Within LDA, AlMn2P2 (Cmmm, No. 65) is found to have a density of electronic states g(E) within roughly 0.2 eV on either side of the Fermi level of 0.756 states/eV per atom, a spin polarization near E_F of -13.23 % and a maximum local spin moment of 1.678 μB. LaPdRuSn2 (I-4m2) (-1.6% uniaxial strain along [001]) was studied in PBEsol, where its density of electronic states g(E) within roughly 0.2 eV on either side of the Fermi level equals 0.710 states/eV per atom, its E_strain equals 1.343 meV/atom and its applied uniaxial stress (σ > 0 for tension) equals -1.081 GPa. Within PBEsol, BaHg2P2 (I4/mmm) is found to have a density of electronic states g(E) within roughly 0.2 eV on either side of the Fermi level of 0.366 states/eV per atom. Within PBEsol, HfV (P-6m2, No. 187) (in the TiV lattice) is found to have a density of electronic states g(E) within roughly 0.2 eV on either side of the Fermi level of 1.463 states/eV per atom and a mean Fermi speed of 2.743 10⁵ m/s. α-ZrSi (Pnma) was studied in PBE, where its density of electronic states g(E) within roughly 0.2 eV on either side of the Fermi level equals 0.262 states/eV per atom. Within rSCAN, L10 TiGa (P4/mmm) is found to have a density of electronic states g(E) within roughly 0.2 eV on either side of the Fermi level of 0.630 states/eV per atom and a mean Fermi speed of 4.629 10⁵ m/s. Cd2CrGe2 (Imm2, No. 44) was studied in PBE, where its density of electronic states g(E) within roughly 0.2 eV on either side of the Fermi level equals 0.383 states/eV per atom, its spin polarization near E_F equals 19.16 % and its maximum local spin moment equals 3.521 μB. BaO6SrTa2 (Amm2, No. 38) was studied in PBE, where its density of electronic states g(E) within roughly 0.2 eV on either side of the Fermi level equals 0.243 states/eV per atom. Within r2SCAN, Ta (Im-3m) (-2% biaxial strain in the (001) plane) is found to have a density of electronic states g(E) within roughly 0.2 eV on either side of the Fermi level of 1.268 states/eV per atom and a mean Fermi speed of 6.119 10⁵ m/s. Within PBEsol, CuLa2S6Ti (Fm-3m, No. 225) is found to have a density of electronic states g(E) within roughly 0.2 eV on either side of the Fermi level of 0.292 states/eV per atom. Pb3Sn (R3m) was studied in PBE, where its density of electronic states g(E) within roughly 0.2 eV on either side of the Fermi level equals 0.248 states/eV per atom, its mean Fermi speed equals 7.297 10⁵ m/s, its polycrystalline shear modulus in the Voigt-Reuss-Hill approximation equals 11.33 GPa, its isotropic Young's modulus in the Voigt–Reuss–Hill (VRH) scheme equals 29.90 GPa, its elastic constant C11 equals 44.76 GPa and its elastic constant C12 equals 20.58 GPa. N3TiW2 (I4/mmm, No. 139) was studied in PBE, where its density of electronic states g(E) within roughly 0.2 eV on either side of the Fermi level equals 0.527 states/eV per atom. CoCu2Ni (P4mm, No. 99) was studied in r2SCAN, where its density of electronic states g(E) within roughly 0.2 eV on either side of the Fermi level equals 0.626 states/eV per atom, its mean Fermi speed equals 3.935 10⁵ m/s, its spin polarization near E_F equals -57.83 % and its maximum local spin moment equals 1.877 μB. Within PBE, CdGeLa2O6 (P4/mmm, No. 123) (remark: doubtful) is found to have a density of electronic states g(E) within roughly 0.2 eV on either side of the Fermi level of 0.152 states/eV per atom. 2H-Au (biaxial ε_∥ = +0.5%, (11-20) plane) was studied in PBE (remark: doubtful), where its density of electronic states g(E) within roughly 0.2 eV on either side of the Fermi level equals 0.311 states/eV per atom. Within AM05, RuNiGe2 (P21) (+3% biaxial strain in the (010) plane, other dimensions held) (remark: doubtful) is found to have a density of electronic states g(E) within roughly 0.2 eV on either side of the Fermi level of 0.243 states/eV per atom. Within RPBE, TiCo (Pm-3m) (at 12 GPa) is found to have a density of electronic states g(E) within roughly 0.2 eV on either side of the Fermi level of 0.895 states/eV per atom, a mean Fermi speed of 3.530 10⁵ m/s and a spin polarization near E_F of 38.33 %. CdLi3 (Fm-3m, No. 225) was studied in PBEsol, where its density of electronic states g(E) within roughly 0.2 eV on either side of the Fermi level equals 0.454 states/eV per atom, its mean Fermi speed equals 7.710 10⁵ m/s, its polycrystalline shear modulus in the Voigt-Reuss-Hill approximation equals 9.34 GPa, its isotropic Young's modulus in the Voigt–Reuss–Hill (VRH) scheme equals 24.87 GPa, its elastic constant C11 equals 27.70 GPa and its elastic constant C12 equals 22.92 GPa. Within PBEsol, hexagonal BaSe3V is found to have a density of electronic states g(E) within roughly 0.2 eV on either side of the Fermi level of 0.787 states/eV per atom, a spin polarization near E_F of 69.94 % and a maximum local spin moment of 1.048 μB. Within PBEsol, B2 CuZr (biaxial ε_∥ = +1.5%, (111) plane) is found to have a density of electronic states g(E) within roughly 0.2 eV on either side of the Fermi level of 1.371 states/eV per atom, a mean Fermi speed of 2.995 10⁵ m/s, a maximum local spin moment of 0.000 μB, an E_strain of 4.186 meV/atom and a direction-averaged in-plane stress σ_ip (positive for tension) of 2.854 GPa. Within r2SCAN, Ga2NP (P3m1) (-4.5% biaxial strain in the (0001) plane) is found to have a density of electronic states g(E) within roughly 0.2 eV on either side of the Fermi level of 0.090 states/eV per atom. Within LDA, GaNi3 (Pm-3m) is found to have a density of electronic states g(E) within roughly 0.2 eV on either side of the Fermi level of 1.204 states/eV per atom, a mean Fermi speed of 2.058 10⁵ m/s and a maximum local spin moment of 0.000 μB. Within PBE, NbSi4Ti3 (Pmmm, No. 47) (biaxial ε_∥ = -0.75%, (100) plane) is found to have a density of electronic states g(E) within roughly 0.2 eV on either side of the Fermi level of 0.622 states/eV per atom, an E_strain of 1.241 meV/atom and a direction-averaged in-plane stress σ_ip (positive for tension) of -1.569 GPa. CaP2Rh2 (I4/mmm, No. 139) was studied in PBE, where its density of electronic states g(E) within roughly 0.2 eV on either side of the Fermi level equals 0.600 states/eV per atom, its direction-averaged Drude plasma frequency equals 2.769 eV, its unscreened plasma energy in the basal plane equals 2.229 eV, its intraband plasma energy for polarisation parallel to the c axis equals 3.615 eV, its bulk resistivity × MFP, directional mean equals 22.91 10⁻¹⁶ Ω m² and its in-plane ρλ product equals 33.64 10⁻¹⁶ Ω m². NiPd (P-6m2, No. 187) (biaxial ε_∥ = +1.5%, (10-10) plane) was studied in PBEsol, where its density of electronic states g(E) within roughly 0.2 eV on either side of the Fermi level equals 1.970 states/eV per atom, its mean Fermi speed equals 2.183 10⁵ m/s, its spin polarization near E_F equals -80.78 %, its maximum local spin moment equals 0.852 μB, its E_strain equals 5.132 meV/atom and its direction-averaged in-plane stress σ_ip (positive for tension) equals 4.202 GPa. Fe2LaP2 (I4/mmm, No. 139) (biaxial ε_∥ = -1.6%, (001) plane) was studied in r2SCAN, where its density of electronic states g(E) within roughly 0.2 eV on either side of the Fermi level equals 0.744 states/eV per atom. RuSi (R-3m, No. 166) was studied in PW91, where its density of electronic states g(E) within roughly 0.2 eV on either side of the Fermi level equals 0.569 states/eV per atom and its mean Fermi speed equals 5.973 10⁵ m/s. Within PBE+rVV10L, MnTe (P63/mmc, No. 194) (+1.5% biaxial strain parallel to (11-20), zero out-of-plane strain) (remark: doubtful) is found to have a density of electronic states g(E) within roughly 0.2 eV on either side of the Fermi level of 0.294 states/eV per atom. NbSeTe (P-6m2, No. 187) was studied in PBE+D3(BJ), where its density of electronic states g(E) within roughly 0.2 eV on either side of the Fermi level equals 1.072 states/eV per atom. antiperovskite BPbSc3 (+4.5% shear deformation between [110] and [001]) was studied in PW91, where its density of electronic states g(E) within roughly 0.2 eV on either side of the Fermi level equals 0.277 states/eV per atom. CsP2Sb (Fd-3m, No. 227) was studied in LDA, where its density of electronic states g(E) within roughly 0.2 eV on either side of the Fermi level equals 0.867 states/eV per atom. Within rSCAN, PtRu (P4/mmm, No. 123) is found to have a density of electronic states g(E) within roughly 0.2 eV on either side of the Fermi level of 1.322 states/eV per atom and a mean Fermi speed of 4.923 10⁵ m/s.